Calculated properties

According to r2SCAN+SOC, the WMo (111) surface (Fd-3m) (14.5 Å thick film) has a work function φ of 4.23 eV.
At the PBEsol level, a (100) film of AlB2P2As (about 9 Å thick (on the ordered crystal's own axes), with Sb for the outermost As) shows a work function φ of 4.77 eV.
At the WC level, the YScPd2Ga2 (10-10) surface (P-3m1) (11.4 Å thick film) shows a work function φ of 4.27 eV.
According to HSE06, the YNi4Sn6 (100) surface (I-42m) (10.1 Å thick film) has a work function φ of 4.38 eV.
According to HSE06, the LaYAgCu (110) surface (P4mm) (5.0 Å thick film) has a work function φ of 2.94 eV.
At the r2SCAN+SOC level, the Mg2Y3Au3Zn (010) surface (Amm2) (13.0 Å thick film) shows a work function φ of 3.38 eV.
At the v2-sregTM level, the (0001) surface of Fr3As (P63/mmc) (11.3 Å film) (remark: doubtful) shows a work function φ of 1.77 eV.
At the LDA level, a (110) film of Sc2NiAl (slab thickness of about 9 Å) shows a work function φ of 3.40 eV.
According to r2SCAN, the Pd3Au2In2Sn (11-20) surface (R3m) (6.6 Å thick film) has a work function φ of 4.59 eV.
At the LDA level, Sb substituting for Sn in a sheet of SnO2 (1 in 12) (remark: doubtful) shows a work function φ of 5.62 eV.
At the PBEsol level, a (010) film of Hf3Pt2PdZnIn2 (~13 Å thick ({10-10} of the parent hexagonal lattice)) shows a work function φ of 4.33 eV.
At the r2SCAN+SOC level, the Ti2WRu (110) surface (P4/mmm) (10.9 Å thick film) shows a work function φ of 4.52 eV.
According to HSE06, the CeOsSi3 (100) surface (I4mm) (8.3 Å thick film) has a work function φ of 4.31 eV.
At the AM05 level, the Mg2LaInSi (100) surface (I4mm) (6.6 Å thick film) shows a work function φ of 3.14 eV.
According to HSE06, a (100) film of Y2IrSi2 (film thickness ~13 Å, plane indexed on the ordered lattice, Lu replacing the outermost Y atoms) has a work function φ of 3.66 eV.
At the r2SCAN level, the Zr5Fe4Co (110) surface (P4/mmm) (8.8 Å thick film) shows a work function φ of 4.12 eV.